Calculated properties

According to PBEsol+D3, monoclinic AgIn2Ga3S4Se4 (P2) (remark: doubtful: it includes the strain energy of another functional's geometry) has an energy of mixing from AgIn5S4Se4 and AgGa5S4Se4 in the P-42m structure of 4.152 meV/atom.